Relaxed structures from a DFT study of the reaction Si* + SnCl4(g) → [1 Sn in Si's place]* + SiCl4(g) at a top Si atom (originally bonded to 4 O) on amorphous SiO2 with 1.4 free OH per nm²

They can include metastable forms and reference structures, such as a clean host or a free molecule. Learned potentials proposed many of the starting structures, and made any amorphous part.

A slab (H8O58Si28Sn), relaxed in r2SCAN+rVV10 with the first 34 atoms held:
95
Lattice="12.0481 0 0 -0.1842 12.0409 0 0 0 30" pbc="T T F"
H 6.495 8.504 6
H 1.397 2.37 6.221
H 5.891 4.253 6.189
H 11.44 11.547 6.235
O 0.269 11.591 6.618
O 0.771 2.226 6.933
O 8.161 3.645 7.092
H 10.633 4.226 7.212
Si 6.606 3.958 7.436
Si 6.571 8.685 7.449
Si 0.771 0.764 7.654
O 7.192 10.182 7.744
H 2.94 4.14 7.884
Si 9.444 3.98 8.027
O 5.941 2.668 8.148
O 7.549 7.546 8.092
O 5.076 8.57 8.086
O 2.237 0.405 8.21
O 6.488 5.182 8.481
O 9.145 0.083 8.704
O 11.695 0.874 8.784
O 9.067 5.368 8.81
O 3.884 10.753 8.875
O 9.703 2.679 8.951
Si 7.654 6.183 8.968
Si 7.948 10.878 9.001
Si 3.326 0.06 9.346
Si 10.2 1.178 9.301
Si 4.285 9.267 9.312
O 8.806 9.659 9.647
O 2.968 8.441 9.835
O 6.863 11.426 10.101
O 5.329 9.28 10.562
O 2.308 11.819 10.685
Si 3.056 4.284 9.363
O 3.127 5.877 9.53
O 4.476 1.135 9.639
Si 5.374 2.458 9.63
O 4.424 3.691 10.028
O 1.827 3.623 10.202
O 7.35 6.406 10.543
O 6.696 2.369 10.562
Si 2.862 7.034 10.599
O 10.383 1.064 10.879
O 1.394 6.799 11.237
Si 9.114 9.477 11.259
O 9.131 3.202 11.604
O 10.556 10.08 11.635
O 11.799 3.185 11.731
Si 1.365 3.333 11.74
O 4.083 7.115 11.675
Si 7.05 11.559 11.703
Si 7.709 2.473 11.788
O 8.984 7.953 11.784
Si 10.479 2.3 11.93
Si 7.683 6.997 12.01
Si 5.016 8.425 11.952
Si 1.988 0.29 12.15
O 7.968 10.3 12.077
O 8.143 0.87 12.171
O 2.036 1.929 12.235
O 0.277 11.873 12.44
O 6.427 7.9 12.531
O 5.735 11.843 12.6
O 1.729 4.645 12.66
Si 1.104 6.176 12.714
Si 11.264 10.749 12.946
O 6.94 3.052 13.045
O 4.238 9.38 12.98
O 7.94 5.868 13.137
O 11.606 6.073 13.192
O 2.778 11.645 13.25
O 10.347 1.628 13.36
O 0.107 9.568 13.618
O 1.774 7.312 13.693
Si 9.145 0.57 13.946
O 10.049 11.328 13.899
Si 3.543 10.426 14.002
Si 6.169 0.009 14.258
O 7.573 11.655 14.383
Si 1.134 8.623 14.465
Si 7.218 2.672 14.611
Si 7.851 5.66 14.772
O 6.025 1.543 14.85
O 8.587 1.854 14.883
O 2.425 9.571 14.856
O 4.785 11.106 14.857
Sn 11.228 6.301 15.117
H 6.679 7.533 15.098
O 7.369 4.155 15.25
O 9.322 6.024 15.364
O 6.717 6.624 15.404
O 0.17 7.945 15.607
O 0.025 4.925 16.182
H 11.482 4.177 16.328

A slab (H8O58Si28Sn), relaxed in r2SCAN+rVV10 with the first 34 atoms held:
95
Lattice="12.0481 0 0 -0.1842 12.0409 0 0 0 30" pbc="T T F"
H 6.495 8.504 6
H 1.397 2.37 6.221
H 5.891 4.253 6.189
H 11.44 11.547 6.235
O 0.269 11.591 6.618
O 0.771 2.226 6.933
O 8.161 3.645 7.092
H 10.633 4.226 7.212
Si 6.606 3.958 7.436
Si 6.571 8.685 7.449
Si 0.771 0.764 7.654
O 7.192 10.182 7.744
H 2.94 4.14 7.884
Si 9.444 3.98 8.027
O 5.941 2.668 8.148
O 7.549 7.546 8.092
O 5.076 8.57 8.086
O 2.237 0.405 8.21
O 6.488 5.182 8.481
O 9.145 0.083 8.704
O 11.695 0.874 8.784
O 9.067 5.368 8.81
O 3.884 10.753 8.875
O 9.703 2.679 8.951
Si 7.654 6.183 8.968
Si 7.948 10.878 9.001
Si 3.326 0.06 9.346
Si 10.2 1.178 9.301
Si 4.285 9.267 9.312
O 8.806 9.659 9.647
O 2.968 8.441 9.835
O 6.863 11.426 10.101
O 5.329 9.28 10.562
O 2.308 11.819 10.685
Si 2.978 4.294 9.359
O 3.05 5.886 9.54
O 4.48 1.143 9.649
Si 5.339 2.503 9.631
O 4.34 3.702 10.004
O 1.747 3.638 10.207
O 7.374 6.407 10.549
O 6.6 2.613 10.631
Si 2.853 7.047 10.615
O 10.452 1.075 10.872
O 1.4 6.845 11.299
Si 9.11 9.511 11.278
O 9.153 3.236 11.552
O 4.091 7.123 11.674
O 10.527 10.14 11.737
Si 7.07 11.608 11.683
Si 7.722 2.504 11.763
Si 1.356 3.335 11.765
O 8.999 7.979 11.791
O 8.112 0.924 11.896
Si 10.451 2.3 11.925
O 11.797 3.168 11.857
Si 5.043 8.422 11.949
Si 7.72 6.993 12.015
O 7.953 10.323 12.083
Si 2.027 0.299 12.161
O 2.071 1.939 12.231
O 6.443 7.872 12.54
O 0.321 11.886 12.503
O 5.784 11.889 12.637
O 1.755 4.651 12.672
Si 1.143 6.186 12.763
O 4.302 9.389 12.996
Si 11.328 10.749 13.023
O 8.001 5.867 13.146
O 7.162 2.971 13.174
O 2.846 11.663 13.246
O 10.232 1.599 13.343
O 11.652 6.09 13.263
O 0.195 9.538 13.602
O 1.844 7.29 13.762
Si 3.624 10.455 14.006
O 10.232 11.335 14.129
Si 9.308 0.538 14.208
Si 6.254 0.045 14.27
O 7.686 11.699 14.325
Si 1.222 8.637 14.494
Si 7.426 2.63 14.742
Si 7.939 5.661 14.786
H 6.525 7.372 14.899
O 2.506 9.599 14.868
O 4.868 11.135 14.867
O 6.183 1.537 14.962
O 8.753 1.775 15.19
Sn 11.284 6.363 15.181
O 7.572 4.141 15.319
O 9.381 6.127 15.378
O 6.751 6.579 15.391
O 0.262 8.005 15.664
O -0.009 4.97 16.293
H 0.849 5.229 16.648

A slab (H8O58Si28Sn), relaxed in r2SCAN+rVV10 with the first 34 atoms held:
95
Lattice="12.0481 0 0 -0.1842 12.0409 0 0 0 30" pbc="T T F"
H 6.495 8.504 6
H 1.397 2.37 6.221
H 5.891 4.253 6.189
H 11.44 11.547 6.235
O 0.269 11.591 6.618
O 0.771 2.226 6.933
O 8.161 3.645 7.092
H 10.633 4.226 7.212
Si 6.606 3.958 7.436
Si 6.571 8.685 7.449
Si 0.771 0.764 7.654
O 7.192 10.182 7.744
H 2.94 4.14 7.884
Si 9.444 3.98 8.027
O 5.941 2.668 8.148
O 7.549 7.546 8.092
O 5.076 8.57 8.086
O 2.237 0.405 8.21
O 6.488 5.182 8.481
O 9.145 0.083 8.704
O 11.695 0.874 8.784
O 9.067 5.368 8.81
O 3.884 10.753 8.875
O 9.703 2.679 8.951
Si 7.654 6.183 8.968
Si 7.948 10.878 9.001
Si 3.326 0.06 9.346
Si 10.2 1.178 9.301
Si 4.285 9.267 9.312
O 8.806 9.659 9.647
O 2.968 8.441 9.835
O 6.863 11.426 10.101
O 5.329 9.28 10.562
O 2.308 11.819 10.685
Si 3.053 4.284 9.363
O 3.118 5.877 9.532
O 4.475 1.137 9.64
Si 5.372 2.46 9.629
O 4.421 3.693 10.027
O 1.824 3.622 10.203
O 7.366 6.394 10.549
O 6.692 2.378 10.564
Si 2.862 7.036 10.6
O 10.385 1.063 10.878
O 1.393 6.807 11.242
Si 9.116 9.476 11.26
O 9.132 3.2 11.605
O 10.559 10.08 11.635
O 11.798 3.183 11.735
Si 1.363 3.329 11.74
O 4.079 7.114 11.677
Si 7.052 11.557 11.702
Si 7.709 2.471 11.788
O 8.991 7.952 11.785
Si 10.478 2.297 11.931
Si 7.686 7.001 12.016
Si 5.019 8.423 11.951
O 7.974 10.303 12.076
Si 1.99 0.288 12.151
O 8.139 0.871 12.163
O 2.039 1.928 12.237
O 0.28 11.87 12.443
O 6.429 7.9 12.509
O 5.739 11.835 12.603
O 1.729 4.643 12.661
Si 1.103 6.174 12.711
Si 11.266 10.746 12.946
O 6.947 3.05 13.05
O 4.23 9.382 12.97
O 7.944 5.879 13.156
O 11.604 6.066 13.19
O 2.779 11.646 13.254
O 10.347 1.617 13.357
O 0.112 9.56 13.612
O 1.77 7.296 13.71
O 10.058 11.321 13.909
Si 9.155 0.564 13.957
Si 3.551 10.424 13.999
Si 6.177 0 14.259
O 7.582 11.654 14.383
Si 1.138 8.626 14.465
Si 7.226 2.661 14.612
Si 7.892 5.641 14.777
O 6.03 1.535 14.853
O 8.594 1.847 14.891
O 2.432 9.568 14.857
O 4.787 11.105 14.859
Sn 11.255 6.29 15.119
O 7.358 4.147 15.259
O 9.377 5.924 15.377
O 6.837 6.726 15.355
O 0.184 7.956 15.621
O 0.037 4.915 16.203
H 6.532 6.624 16.258
H 0.904 5.193 16.517
